{"compound": "trigonal Hf2Zr2S7Se", "space_group": "P3m1", "system": "-1% uniaxial strain parallel to [0001]", "method": "rev-vdW-DF2", "calculated electronic band gap [eV]": 0.36}
{"compound": "CoSnBr6", "space_group": "R-3", "method": "PBEsol", "polycrystalline shear modulus in the Voigt-Reuss-Hill approximation [GPa]": 17.58, "Hill Young's modulus E_H [GPa]": 43.19, "elastic tensor component C11 [GPa]": 42.20, "elastic tensor component C12 [GPa]": 9.65, "elastic tensor component C13 [GPa]": 20.59, "elastic tensor component C33 [GPa]": 62.82}